BEEF-vdW on rescaled rev-vdW-DF2 geometries run on atomic boron occupying a subsurface interstice of aluminum/scandium-terminated Al3Sc(111), 1.1 B atoms/nm², lowest-energy site 2.15–4.3 Å below the surface (remark: the same calculation in rev-vdW-DF2 missed its lab check on pure metals; a host atom moved far off its site) finished: E_abs(B) vs. BH3(g) − 3/2 H2(g) (exothermic if < 0) = 0.29 eV, relative energy vs. surface B = 0.48 eV
rev-vdW-DF2 run on subsurface interstitial F under the Ru(0001) surface, 1.7 F atoms/nm², most stable site 2.15 to 4.3 Å deep (remark: this method missed its lab check on pure metals) finished: formation energy of absorbed fluorine from HF(g) with ½ H2(g) as byproduct (negative means exothermic) = 5.97 eV, relative energy vs. surface F = 6.41 eV
BEEF-vdW on rescaled rev-vdW-DF2 geometries run on subsurface interstitial O under the Si-terminated tetragonal WSi2(112) surface, 1.2 O atoms/nm², most stable site 2.15 to 4.3 Å deep (remark: the same calculation in rev-vdW-DF2 missed its lab check on pure metals) finished: O absorption energy relative to H2O(g) − H2(g) (negative if exothermic) = 2.93 eV, relative energy vs. surface O = 3.87 eV
r²SCAN+rVV10 on rescaled rev-vdW-DF2 geometries run on subsurface interstitial H under the Mo(110) surface, 1.8 H atoms/nm², most stable site 2.15 to 4.3 Å deep (remark: the same calculation in rev-vdW-DF2 missed its lab check on pure metals) finished: incorporation energy of H with μ_H = ½ E(H2) (gas-phase molecule, negative if exothermic) = 0.58 eV, relative energy vs. surface H = 1.39 eV
r²SCAN+rVV10 on rescaled rev-vdW-DF2 geometries run on subsurface interstitial C under the Al/Rh-terminated RhAl(110) surface, 1.3 C atoms/nm², most stable site 2.15 to 4.3 Å deep (remark: the same calculation in rev-vdW-DF2 missed its lab check on pure metals) finished: carbon absorption energy from CH4 gas with release of 2 H2 to the gas phase (positive = endothermic) = 5.27 eV, relative energy vs. surface C = 2.06 eV
BEEF-vdW on rescaled rev-vdW-DF2 geometries run on N at a subsurface interstitial site of Cu(111), N: 2.0 at./nm², strongest-binding site ≤ 2.15 Å deep (remark: the same calculation in rev-vdW-DF2 missed its lab check on pure metals) finished: E_abs(N) vs. NH3(g) − 3/2 H2(g) (exothermic if < 0) = 2.70 eV, relative energy vs. surface N = 0.31 eV
RPBE on rescaled rev-vdW-DF2 geometries run on interstitial carbon just below the silicon-terminated (111) surface of C54-phase TiSi2, axes a < b < c, 1.5 C atoms/nm², most stable site up to 2.15 Å deep (remark: the same calculation in rev-vdW-DF2 missed its lab check on pure metals; the clean surface is partly reconstructed; a host atom moved far off its site) finished: carbon absorption energy from CH4 gas with release of 2 H2 to the gas phase (positive = endothermic) = 2.78 eV
BEEF-vdW on rescaled rev-vdW-DF2 geometries run on subsurface interstitial N under the Si-terminated IrSi(011) surface, axes b < a < c, 1.3 N atoms/nm², most stable site up to 2.15 Å deep (remark: the same calculation in rev-vdW-DF2 missed its lab check on pure metals) finished: E_abs(N) vs. NH3(g) − 3/2 H2(g) (exothermic if < 0) = 2.95 eV, relative energy vs. surface N = 1.32 eV
BEEF-vdW on rescaled rev-vdW-DF2 geometries run on subsurface interstitial C under the stepped Ir(211) surface, 1.4 C atoms/nm², most stable site up to 2.15 Å deep (remark: the same calculation in rev-vdW-DF2 missed its lab check on pure metals) finished: carbon absorption energy from CH4 gas with release of 2 H2 to the gas phase (positive = endothermic) = 2.38 eV, relative energy vs. surface C = 1.06 eV
BEEF-vdW on rescaled rev-vdW-DF2 geometries run on interstitial hydrogen just below the silicon-terminated (111) surface of CoSi2, 2.0 H atoms/nm², lowest-energy site 2.58–5.16 Å below the surface (remark: the same calculation in rev-vdW-DF2 missed its lab check on pure metals; the thin clean slab is slightly more stable with its upper planes slid) finished: incorporation energy of H with μ_H = ½ E(H2) (gas-phase molecule, negative if exothermic) = 1.05 eV, relative energy vs. surface H = 1.26 eV
BEEF-vdW on rescaled rev-vdW-DF2 geometries run on interstitial oxygen just below the aluminum-terminated (110) surface of Al3Ta, 1.4 O atoms/nm², lowest-energy site 2.15–4.3 Å below the surface (remark: the same calculation in rev-vdW-DF2 missed its lab check on pure metals) finished: O absorption energy relative to H2O(g) − H2(g) (negative if exothermic) = 0.81 eV, relative energy vs. surface O = 2.34 eV
rev-vdW-DF2 run on subsurface interstitial P under the Si-terminated tetragonal MoSi2(112) surface, 1.2 P atoms/nm², most stable site up to 2.15 Å deep (remark: this method missed its lab check on pure metals; a host atom moved far off its site; metastable, as a structure with a displaced host atom lies over 1 eV lower) finished: E_abs(P) vs. PH3(g) − 3/2 H2(g) (exothermic if < 0) = 3.20 eV, relative energy vs. surface P = 4.26 eV
r²SCAN+rVV10 on rescaled rev-vdW-DF2 geometries run on atomic hydrogen occupying a subsurface interstice of aluminum/iridium-terminated IrAl(110), H: 2.0 at./nm², strongest-binding site ≤ 2.15 Å deep (remark: the same calculation in rev-vdW-DF2 missed its lab check on pure metals) finished: incorporation energy of H with μ_H = ½ E(H2) (gas-phase molecule, negative if exothermic) = 0.81 eV, relative energy vs. surface H = 1.53 eV